DFT results

Compound & Symmetry & System & Method & Lowest zone-centre optic mode frequency (negative when imaginary) [cm^-1] \\
\hline
monoclinic PbBrI & P2$_1$/m, No. 11 & biaxially strained by +1% in the (100) plane & rVV10 & 13.92 \\